{"formula": "ZnInGaO4", "sg": "R3m, rhombohedral", "case": "Co incorporated on the Ga sublattice, ordered structure, neutral defect, 2 unpaired electrons, directionally averaged", "xc": "r²SCAN + T-matrix and Boltzmann transport", "remark": "this method missed its lab check; leaves out scattering by the defect's spin or reorientation; the real, disordered material conducts heat much less well", "lattice thermal conductivity at 300 K for a defect concentration of 1 × 10¹⁷ cm⁻³ [W/m-K]": 24.8, "lattice thermal conductivity κL (300 K, 1e18 defects/cm³) [W/m-K]": 24.8, "phonon thermal conductivity at 300 K and a defect density of 1 × 10¹⁹ cm⁻³ [W/m-K]": 24.7, "lattice contribution to the thermal conductivity at 300 K with 1 × 10²⁰ defects per cm³ [W/m-K]": 24.3, "κ_lat(300 K) at a defect concentration of 1×10²¹ cm⁻³ [W/m-K]": 21.5}
{"formula": "AlN", "case": "Ta incorporated on the Al sublattice, q = +2, without phonon-carrier scattering, orientational average", "xc": "r²SCAN + T-matrix and Boltzmann transport", "remark": "this method missed its lab check on dopants that give free carriers; the defect's scattering is probably a little low", "lattice thermal conductivity at 300 K for a defect concentration of 1 × 10¹⁷ cm⁻³ [W/m-K]": 341, "lattice thermal conductivity κL (300 K, 1e18 defects/cm³) [W/m-K]": 319, "phonon thermal conductivity at 300 K and a defect density of 1 × 10¹⁹ cm⁻³ [W/m-K]": 238, "lattice contribution to the thermal conductivity at 300 K with 1 × 10²⁰ defects per cm³ [W/m-K]": 104, "κ_lat(300 K) at a defect concentration of 1×10²¹ cm⁻³ [W/m-K]": 26.6}